{"compound": "WCuNi2", "space_group": "I-4m2", "method": "HSE", "formation enthalpy [eV/atom]": 0.3}
{"compound": "RbPbIrH6", "space_group": "F-43m", "method": "SevenNet-0 (machine-learned potential)", "formation enthalpy [eV/atom]": -0.2}
{"compound": "MgHg4S4Se", "space_group": "R3m", "method": "GGA-PBEsol", "formation enthalpy [eV/atom]": -0.4}
{"compound": "Cd3SSe2", "space_group": "Immm", "method": "SCAN", "remark": "doubtful: it includes the strain energy of another functional's geometry", "formation enthalpy [eV/atom]": -0.6}